DFT results

[DFT (PBEsol)] monoclinic Ba3Mg2Al7 [C2/m], neutral V_Mg center, 36-atom cell: density of states within about 0.4 eV of the Fermi energy = 0.472 states/eV per atom
[DFT (r2SCAN)] Au2Ni3Sn2 [R-3m]: lattice parameter a = 4.320 Å, unit cell dimension c = 20.40 Å
[rVV10] Mn2NiO8 [P-3], sheet, 1 layer: cleavage energy Ecl = 0.32 J/m2
[rVV10] orthorhombic ZrGeSeTe3 [Cmc2_1]: directionally averaged hole effective mass (harmonic mean) = 0.511 m_e
[TPSS] r-TiAl2, neutral V_Al center (next to 8 Al and 4 Ti), 24-atom cell: density of states within about 0.4 eV of the Fermi energy = 0.505 states/eV per atom
[PBEsol+DMFT] (010)-oriented orthorhombic MnBiO4 surface [Cmmm], 6.7 Å film: maximum dynamically screened moment of a d shell in the paramagnetic state = 3.005 μ_B, max. instantaneous d moment = 3.238 μ_B
[DFT-LDA] orthorhombic AgSn5 [Fmmm]: density of states within about 0.4 eV of the Fermi energy = 0.444 states/eV per atom
[PET-OMat-S (machine-learned potential)] (100)-oriented tetragonal U2Ni2In surface [P4/mbm], 11.2 Å film: E_surf = 1.43 J/m2
[DFT (r2SCAN)] orthorhombic LaSeCl [Pnma], neutral V_La center, 24-atom cell: net magnetic moment of the simulation cell (spin only) = 1 μ_B, largest local magnetic moment (spin contribution) = 0.206 μ_B
[DFT (r2SCAN)] BaThSb2 [R-3m]: lattice parameter a = 4.693 Å, unit cell dimension c = 23.96 Å, density = 6.682 g/cc, nearest-neighbor distance averaged over all atoms = 3.294 Å, minimum nearest-neighbour distance = 3.216 Å
[DFT (PBEsol)] Cr2SbTe6 [P-31m] (remark: not the ground state): K0 = 46 GPa
[PET-OMat-S (machine-learned potential)] monoclinic InGa4P3NSb [Cm] (remark: doubtful: the cell and its end members may not have kept one structure): energy of mixing ΔE_mix (reference states: InGa4P4Sb and InGa4N4Sb, both in space group Imm2) = 68.58 meV atom⁻¹